DFT results

Formula, Space group, Theory, Result
Bi2OS2, P4/nmm, "PBEsol, with HSE06's band energies", "weighted electron mobility, the mobility times the density-of-states mass to the power 3/2 280 cm²/(V s); electron mobility along c, where the crystal is tetragonal, trigonal or hexagonal 3 cm²/(V s)"
chalcopyrite MgSiAs2, -, "PBEsol, with HSE06's band energies", "weighted electron mobility, the mobility times the density-of-states mass to the power 3/2 110 cm²/(V s); electron mobility along c 450 cm²/(V s)"
BaAs2O6, "P-31m, trigonal", "PBEsol, with HSE06's band energies", "weighted electron mobility, the mobility times the density-of-states mass to the power 3/2 17 cm²/(V s); electron mobility along c 38 cm²/(V s)"
Mg2BaP2, "P-3m1, trigonal", "PBEsol, with HSE06's band energies", "weighted electron mobility, the mobility times the density-of-states mass to the power 3/2 110 cm²/(V s); weighted hole mobility, the mobility times the density-of-states mass to the power 3/2 43 cm²/(V s); hole mobility in the basal plane, where the crystal is tetragonal, trigonal or hexagonal 48 cm²/(V s); electron mobility along c, where the crystal is tetragonal, trigonal or hexagonal 35 cm²/(V s); ambipolar mobility 56 cm²/(V s)"
AgYTe2, "P-421m, tetragonal", "PBEsol, with HSE06's band energies", "weighted electron mobility, the mobility times the density-of-states mass to the power 3/2 48 cm²/(V s); weighted hole mobility, the mobility times the density-of-states mass to the power 3/2 31 cm²/(V s); hole mobility in the basal plane, where the crystal is tetragonal, trigonal or hexagonal 120 cm²/(V s); electron mobility along c, where the crystal is tetragonal, trigonal or hexagonal 120 cm²/(V s); ambipolar mobility 91 cm²/(V s)"
Zn2TeS, "I-42d, tetragonal", "PBEsol, with HSE06's band energies", "weighted electron mobility, the mobility times the density-of-states mass to the power 3/2 46 cm²/(V s); electron mobility along c, where the crystal is tetragonal, trigonal or hexagonal 770 cm²/(V s)"
BeHgSe2, "I-42d, tetragonal", "PBEsol, with HSE06's band energies", "weighted electron mobility, the mobility times the density-of-states mass to the power 3/2 26 cm²/(V s); electron mobility along c, where the crystal is tetragonal, trigonal or hexagonal 330 cm²/(V s)"
CdSiP2 chalcopyrite, -, "PBEsol, with HSE06's band energies", "weighted electron mobility, the mobility times the density-of-states mass to the power 3/2 110 cm²/(V s); electron mobility along c, where the crystal is tetragonal, trigonal or hexagonal 360 cm²/(V s)"
chalcopyrite AlCuSe2, -, "PBEsol, with HSE06's band energies", "weighted electron mobility, the mobility times the density-of-states mass to the power 3/2 69 cm²/(V s); electron mobility along c, where the crystal is tetragonal, trigonal or hexagonal 1100 cm²/(V s)"
InZn2AgTe4, "I-42m, tetragonal", "PBEsol, with HSE06's band energies", "weighted electron mobility, the mobility times the density-of-states mass to the power 3/2 72 cm²/(V s); electron mobility along c, where the crystal is tetragonal, trigonal or hexagonal 1900 cm²/(V s)"
LaCdSbO, P4/nmm, "PBEsol, with HSE06's band energies", "weighted electron mobility, the mobility times the density-of-states mass to the power 3/2 83 cm²/(V s); electron mobility along c, where the crystal is tetragonal, trigonal or hexagonal 41 cm²/(V s)"
WS2, "P63/mmc, hexagonal", "PBEsol, with HSE06's band energies", "weighted electron mobility, the mobility times the density-of-states mass to the power 3/2 670 cm²/(V s); weighted hole mobility, the mobility times the density-of-states mass to the power 3/2 480 cm²/(V s); hole mobility in the basal plane, where the crystal is tetragonal, trigonal or hexagonal 1500 cm²/(V s); electron mobility along c, where the crystal is tetragonal, trigonal or hexagonal 390 cm²/(V s); ambipolar mobility 554 cm²/(V s)"
chalcopyrite-type LiPN2, -, "PBEsol, with HSE06's band energies", "weighted electron mobility, the mobility times the density-of-states mass to the power 3/2 88 cm²/(V s); electron mobility along c, where the crystal is tetragonal, trigonal or hexagonal 310 cm²/(V s)"
ScLiO2, "I41/amd, tetragonal", "PBEsol, with HSE06's band energies", "weighted electron mobility, the mobility times the density-of-states mass to the power 3/2 49 cm²/(V s); electron mobility along c, where the crystal is tetragonal, trigonal or hexagonal 24 cm²/(V s); valley factor of the electrons 1.2"
chalcopyrite CdSiAs2, I-42d, "PBEsol, with HSE06's band energies", "weighted electron mobility, the mobility times the density-of-states mass to the power 3/2 110 cm²/(V s); electron mobility along c 5000 cm²/(V s)"
AgBSe2, "I-42d, tetragonal", "PBEsol, with HSE06's band energies", "weighted electron mobility, the mobility times the density-of-states mass to the power 3/2 46 cm²/(V s); electron mobility along c 260 cm²/(V s)"
CaAs2O6, "P-31m, trigonal", "PBEsol, with HSE06's band energies", "weighted electron mobility, the mobility times the density-of-states mass to the power 3/2 28 cm²/(V s); electron mobility along c 60 cm²/(V s)"
1T-SnSe2, -, "PBEsol, with HSE06's band energies", "weighted electron mobility, the mobility times the density-of-states mass to the power 3/2 130 cm²/(V s); electron mobility along c, where the crystal is tetragonal, trigonal or hexagonal 72 cm²/(V s)"
chalcopyrite AgAlS2, I-42d, "PBEsol, with HSE06's band energies", "weighted electron mobility, the mobility times the density-of-states mass to the power 3/2 36 cm²/(V s); electron mobility along c, where the crystal is tetragonal, trigonal or hexagonal 320 cm²/(V s)"
NbNaS2, "P63/mmc, hexagonal", "PBEsol, with HSE06's band energies", "weighted electron mobility, the mobility times the density-of-states mass to the power 3/2 370 cm²/(V s); electron mobility along c, where the crystal is tetragonal, trigonal or hexagonal 160 cm²/(V s)"
LiNbO3-type ZnGeO3, -, "PBEsol, with HSE06's band energies", "weighted electron mobility, the mobility times the density-of-states mass to the power 3/2 38 cm²/(V s); electron mobility along c 250 cm²/(V s)"
Zn3MgSe4, "I-42m, tetragonal", "PBEsol, with HSE06's band energies", "weighted electron mobility, the mobility times the density-of-states mass to the power 3/2 37 cm²/(V s); electron mobility along c 580 cm²/(V s)"
ZnCdMg2S4, "I-42m, tetragonal", "PBEsol, with HSE06's band energies", "weighted electron mobility, the mobility times the density-of-states mass to the power 3/2 30 cm²/(V s); electron mobility along c, where the crystal is tetragonal, trigonal or hexagonal 250 cm²/(V s)"
defect chalcopyrite Ga2HgS4, -, "PBEsol, with HSE06's band energies", "weighted electron mobility, the mobility times the density-of-states mass to the power 3/2 26 cm²/(V s); electron mobility along c 220 cm²/(V s)"